First-principles data

Ti3C2N [Immm] by r²SCAN => volume per atom 10 Å³ per atom
Ba16CrV7F48 [P-1] by r2SCAN+U => ΔHf -3.8 eV atom⁻¹
Sn15RhSr32 [Im-3m] by r²SCAN => volume per atom 42 Å³ per atom
delafossite AgAlO2 [R-3m], (01-12) surface, slab: large by the study of adsorption in HSE06+D4 (starting from r2SCAN+rVV10's structures) => HSE06-D4 adsorption energy of CO -0.40 eV
WSrO4 [P4/nbm] by r²SCAN => D_calc 6.38 g/cm³, energy above the convex hull of competing phases 46 meV atom⁻¹, cohesive energy per atom 6.37 eV atom⁻¹; vs measured: WSrO4 (tetragonal, I41/a): density = 6.372 g/cm³ (X-ray)
Hf2CaN3 [Immm] by r2SCAN+rVV10 => D_calc 9.98 g/cm³, energy above the convex hull of competing phases 47 meV atom⁻¹, cohesive energy per atom 6.92 eV atom⁻¹, density of states at the Fermi level 0.20 per eV per atom
Al10Zn4Mo5Mg [I4/m], (3 1 2)-oriented surface by r²SCAN => work function 4.4 eV
Pt2RhNi3 [C2/m] by r²SCAN => net spin moment 0.6 μ_B/atom
Ca3MgTe4 [P-3m1] by r2SCAN+rVV10 => ΔHf -1.7 eV atom⁻¹
SrB5C2N2H3 [Pc] by HSE06 => ΔHf -0.6 eV atom⁻¹
Al4Ti8CN3 [P-3m1], (01-12)-oriented surface by r²SCAN => work function 3.8 eV
CrIr3 [P63/mmc] by r²SCAN => K0 317 GPa
Ac2B15 [R-3m], (10-11)-oriented surface by r²SCAN => work function 4.0 eV
ordered CuSe0.5S0.5 [Pna21], (0 1 0)-oriented surface by r²SCAN => surface energy σ 0.4 J m-2
GeAs [R-3] by r²SCAN => shear modulus 10 GPa, Young's modulus E 25 GPa
Na2Si4O9 [P63/m] by r2SCAN+rVV10 => ΔHf -2.8 eV atom⁻¹